Computed values

Formula, Symmetry, Case, Functional, Remark, Result
wurtzite aluminum nitride, "P6_3mc, hexagonal", "complex formed by a hafnium substitutional on aluminum and a carbon substitutional on nitrogen, charge -1, spin 1/2, about Cs symmetry, nucleus: Al with 4 N at 1.85 to 1.90 Å, 5.32 Å from the atom with the most spin, mean of 2 alike", DD-PBE0 on HSE06 geometries, "the sign means little, as η is near 1", ²⁷Al quadrupolar coupling constant 3.01 MHz
α-aluminium oxide, "R-3c, rhombohedral", "complex formed by a hafnium substitutional on aluminum and a fluorine substitutional on oxygen, charge -1, spin 1/2, about C1 symmetry, nucleus: Al with 1 F at 1.76 Å and 5 O at 1.93 to 2.01 Å, 3.01 Å from the atom with the most spin", DD-PBE0 on HSE06 geometries, -, ²⁷Al quadrupolar coupling constant -4.86 MHz; spin density integrated over the atom's Voronoi cell 0.071 electrons